Simulation summary

TiW$_{3}$ in C2/m, +2% strain applied along the [010] axis | r²SCAN | maximum distance from W to its first-shell neighbors: 3.185 angstrom | average lateral strain: -0.657 %
epsilon-tantalum nitride in P$\bar{6}$2m | PW91 | average DOS within approximately ±0.2 eV of the Fermi level: 0.095 states/eV per atom
SbAl$_{5}$P$_{3}$As$_{3}$ in Cm | r²SCAN | harmonic mean of the directional hole effective masses: 0.420 m₀
In$_{5}$GaSe$_{5}$S in P3m1, +1.5% strain applied along the [1$\bar{1}$00] axis | PBE+D3(BJ) | cell parameter a: 4.015 angstrom | c-axis length: 24.46 angstrom | mass density: 5.259 g/cm³ | average nearest-neighbor distance ⟨d$_{NN}$⟩: 2.615 angstrom | smallest first-neighbour distance of selenium: 2.542 angstrom | maximum distance from Se to its first-shell neighbors: 2.657 angstrom